r²SCAN gives hafnium titanium carbide (Hf3Ti4C7) (R-3m, #166) an average DOS within approximately ±0.4 eV of the Fermi level of 0.143 states/eV per atom.
r²SCAN gives Ba4PBiO (I4mm, #107) a volume per atom of 35 Å3/atom.
r²SCAN predicts that bismuth-site silver (Ag(Bi)) in intermetallic Ti6NbBi (Amm2, #38) (sublattice concentration 1/4) has an average DOS within approximately ±0.4 eV of the Fermi level of 1.187 states/eV per atom.
HISS predicts that the (10-10) face of aluminum niobium carbide (AlNbC2) (R-3m, #166) (9.0 Å thick film) has a work function Φ of 4.6 eV.
HSE06 gives a neutral selenium-on-tin antisite defect (Se(Sn)) in a sheet of hafnium tin selenide (Hf2SnSe6) (36-site supercell) a distance between the outermost atomic planes of 3.132 Å, a mean outward NN displacement Δr around the defect of -0.081 Å and a largest host-atom relaxation distance of 0.081 Å.
BEEF-vdW predicts that intermetallic UOs2 (P6_3/mmc, #194) has a calculated bandgap energy of 0.0 eV.
WC gives the (100) surface of RbK2OsO4 (I-4m2) (12.7 Å film) a net spin moment of 0.1 μB/atom.
r²SCAN gives the (10-10) face of titanium molybdenum silicide (TiMoSi) (P-62m, #189) (5.9 Å thick film) an average DOS within approximately ±0.2 eV of the Fermi level of 0.867 states/eV per atom.
HSE06 predicts that Rb4Cd2PbSn (Amm2) has a harmonic average of the effective mass of holes over crystal directions of 0.875 m₀.
PBEsol predicts that intermetallic Zr5Fe4Rh(101) (P4/mmm, #123) (12.4 Å thick film) has a surface energy of 2.6 J/m^2.
r2SCAN+D3(BJ) predicts that a sheet of HfSnPtSe6 (Cm) (1 layer) has an ionization potential (IP) of 5.9 eV.
HISS+SOC predicts that a (0001)-oriented film of Ir (thickness ≈ 13 Å) has a calculated bandgap energy of 0.0 eV.